Calculated properties

Within HSE06 on r2SCAN geometries, an In atom (neighbours O at 2.11, 2.12, 2.14, 2.19, 2.23 and 2.52 Å; nearest metal Zn at 3.21 Å; 2.56 Å from the defect) at interstitial H (charge 0; as H on metal; nearest metals Zn at 1.8 Å, Zn at 2.1 Å, In at 2.6 Å, Zn at 2.8 Å and In at 3.1 Å) in melt-quenched amorphous InGaZnO4 (quench rate 3 K/ps) (remark: a learned potential made the glass; the structure isn't a minimum in HSE06; this form is never the stable one in HSE06) is found to have a net s spin on the atom (in its PAW sphere) of -0.003 electrons, a net p spin on the atom (in its PAW sphere) of -0.004 electrons and a net d spin on the atom (in its PAW sphere) of -0.001 electrons.
Within r2SCAN ΔSCF, interstitial Ag in alpha-quartz SiO2 [P3221] (charge +1, atom: Si with 4 O at 1.59 to 1.65 Å, 2.9 Å from the defect) (remark: such values missed their lab check; the frozen core may make Si's shifts 10 to 20% too large) is found to have a core-level Si 2p binding-energy shift (relative to the perfect crystal) of 1.19 eV, an initial-state part of the Si 2p shift (relative to the perfect crystal) of 1.27 eV and a final-state (screening) part of the Si 2p shift (relative to the perfect crystal) of -0.08 eV.